{"formula": "ZnCdSSe", "sg": "Pmm2", "case": "ε_[010] = +1.2%, uniaxial", "xc": "CHGNet 0.3.0 (machine-learned potential)", "strain energy [meV per atom]": 0.504, "uniaxial stress (tension positive) [GPa]": 0.456}
{"formula": "Sb2STe2", "sg": "R3m", "xc": "HSE06@PBE", "computed minimum direct band gap [eV]": 0.644}
{"formula": "Ge4SSe2Te", "sg": "Pm", "xc": "rev-vdW-DF2", "remark": "doubtful", "electron effective mass [m₀]": 0.23}
{"formula": "ordered Sn0.5Si0.5O2", "sg": "P21", "xc": "r2SCAN", "electron effective mass [m₀]": 0.57}